## CCO(a) → CO(a) + C(a) on the molybdenum (321) surface
rev-vdW-DF2 results
breaking C–C bond length in the transition state: 1.98 Å
ν$_{imag}$ of the transition state (magnitude, slab frozen): 370 cm⁻¹
net atomic Bader charges summed over the adsorbate in the transition state: -1.90 e
zero-point vibrational energy correction to the forward reaction barrier: -0.05 eV

## bare InAs(110), reaction MoO2Cl2 → MoO2Cl* + Cl* (dissociative adsorption), 1.57 nm² cell
rev-vdW-DF2//r²SCAN+rVV10 results
remark: r2SCAN+rVV10 missed its lab check on barriers
energy barrier measured from the adsorbed state: 0.21 eV
transition-state energy relative to the separated reactants: -0.95 eV
barrier for the reverse reaction: 0.51 eV

## dissociative electron ionisation of an isolated WHF$_4$ molecule giving neutral WF$_4$, H⁺ and 2 outgoing electrons
r²SCAN-D4//ωB97X-D3(BJ) results
remark: not checked against measurements
0 K thermochemical threshold energy: 16.03 eV

## bixbyite indium oxide, carbon-on-oxygen substitution (C$_{O}$), charge +2, C1 symmetry, local vibrational mode: the highest of 3, mainly a stretch of O-C
r2SCAN results
remark: its lab check passed, but had no case like this
harmonic frequency: 1428 cm⁻¹
harmonic LVM frequency (defect carbon as ¹³C instead of ¹²C): 1393 cm⁻¹
harmonic wavenumber after ¹⁶O → ¹⁸O isotopic substitution of one oxygen atom 1.27 Å from the defect's carbon: 1399 cm⁻¹

## Be and Si co-doped wurtzite GaN (12.5% and 12.5% of cation sites, respectively), stress-free, one quasi-random Ga36Be6Si6N48 cell, single domain
r²SCAN+rVV10 results
clamped-ion contribution to the piezoelectric constant e33: -0.81 C/m2
internal-strain term of e33: 1.35 C/m2
frozen-ion elastic constant C33: 495 GPa

## oxygen vacancy in amorphous indium–gallium–zinc oxide (In:Ga:Zn atomic ratio 2:3:1), mean over sites
HISS results
remark: a learned potential made the glass; not checked against measurements
minimum one-hop energy barrier for vacancy migration, charge +2: 0.68 eV

## amorphous indium gallium oxide with an atomic In:Ga ratio of 1:5, O atom (neighbours Ga at 1.81 Å (which has 3 O), In at 2.09 Å (6 O), In at 2.20 Å (6 O); 3.06 Å from the defect) at an O vacancy (charge +1; the missing O was bonded to 1 In and 2 Ga; nearest metals Ga at 1.6 Å, Ga at 1.7 Å, In at 2.6 Å, Ga at 3.3 Å and In at 3.7 Å)
r2SCAN results
remark: a learned potential made the glass; this form is never the stable one in HSE06
local s spin magnetization inside the PAW sphere: 0.003 electrons
p-electron spin moment of the atom within its PAW sphere: 0.045 electrons

## amorphous HfO$_2$ surface with an OH density of 6.7 nm⁻², reaction O-H* + HfCp(NMe2)3 → O-Hf(C5H5)(NMe2)2* + HNMe2 (HfCp(NMe2)3 = (cyclopentadienyl)tris(dimethylamido)hafnium) at a full inhibitor layer of aniline (bound by aniline + OH* → C6H6N* + H2O; 4.2 per nm²), less one molecule per cell,, 1.19 nm² cell
rev-vdW-DF2//r²SCAN+rVV10 results
remark: not checked against measurements; a surface atom is drawn up, over an unknown barrier; one patch of a glass that a learned potential made
reaction energy to the adsorbed products, relative to the separated reactants: 0.34 eV
ΔE$_r$ for non-interacting reactants going to non-interacting products: 0.34 eV

## gaseous thionyl chloride (SOCl2), S atom (bonded to O and 2 Cl), isolated molecule
PBEsol ΔSCF on r²SCAN+rVV10 geometries results
S 2p3/2 BE (vs. E$_{vac}$, one-point calibration to experiment): 174.16 eV
S 2p3/2 BE shift from S with 2 bonded H neighbors in H$_2$S vapor: 3.96 eV

## monoclinic IGZO (P2/m), vacancy–tin complex (V$_{Ga}$–Sn$_{Ga}$), Ga and Zn ordered in rows, charge -1, spin 1/2, about C1 symmetry, nucleus: Zn with 4 O at 1.91 to 1.98 Å, 2.3 Å from the atom with the most spin
PBEsol on HSE06 geometries results
remark: this charge is never the stable one; the isotropic part lacks core polarization
⁶⁷Zn Fermi contact parameter a: -18.9 MHz
axial component (A∥ − A$_{iso}$)/2 of the ⁶⁷Zn hyperfine tensor: 5.55 MHz

## an isolated pair of neutral Na and Xe atoms, lowest electronic state found, relative to the separate atoms
scalar-relativistic Hartree-Fock results
remark: not checked against measurements; the basis may hold a barely bound electron too tightly
interatomic potential energy U(r) at r = 0.35 Å: 3009.2 eV

## amorphous In-Ga-Zn oxide (In:Ga:Zn = 10:1:1), In atom (bonded to 5 O; to 6 O without the defect; 2.32 Å from the defect) at an O vacancy holding one H (charge +1; as H on metal; the missing O was bonded to 4 In; nearest metals In at 2.2 Å, In at 2.2 Å, In at 2.3 Å, In at 2.3 Å and In at 3.4 Å)
r2SCAN results
remark: not checked against measurements; a learned potential made the glass; without the cell's charged background, about 0.2 eV higher per unit of positive charge; with the core hole its sign may differ
initial-state In 1s core-level binding energy shift relative to the In average in the defect-free film: 0.29 eV
initial-state contribution to the In 1s binding energy shift, referenced to the same atom with no defect present: 0.36 eV

## electron-attachment-induced fragmentation of vapor-phase WFCl$_3$ into WCl$_3$⁻ and neutral F
ωB97M-V//ωB97X-D3(BJ) results
remark: not checked against measurements
0 K thermochemical threshold energy: 3.23 eV

## gas-phase dissociative ionization e⁻ + MoMe(CO)3 → MoMe(CO)2⁺ + CO + 2 e⁻
PBE0-D3(BJ)//ωB97X-D3(BJ) results
remark: not checked against measurements
0 K thermochemical threshold energy: 9.04 eV

## amorphous indium gallium zinc oxide with an atomic ratio of In:Ga:Zn = 2:1:1, In atom (with a share of the trapped electrons; neighbours O at 2.16, 2.27, 2.35 and 2.45 Å; nearest metal In at 2.91 Å; 2.9 Å from the defect) at interstitial H (charge -1; as a hydroxyl; nearest metals Zn at 2.4 Å, Ga at 2.9 Å, In at 2.9 Å, In at 2.9 Å and In at 3.0 Å)
r2SCAN results
remark: not checked against measurements; a learned potential made the glass; it may ionize in a larger cell; metals trap two of the electrons, and in HSE06 such forms are almost never as stable as charge +1; without the cell's charged background, about 0.2 eV higher per unit of positive charge; with the core hole its sign may differ
initial-state In 1s core-level binding energy shift relative to the In average in the defect-free film: 0.35 eV
initial-state contribution to the In 1s binding energy shift, referenced to the same atom with no defect present: 0.08 eV

## reaction Co(iPr-amd)2* → Co(CH3CH(CH2)NC(CH3)NCH(CH3)CH3)(iPr-amd)* + H* on Al/Co-terminated CoAl(110), iPr-amd: N,N'-diisopropylacetamidinate
RPBE//rev-vdW-DF2 results
remark: the program warned about an electronic state; may be bound too weakly, as this method favours another spin; the reactant is unbound in this method, so this means little
activation energy (E$_a$) relative to the adsorbed reactant state: 1.42 eV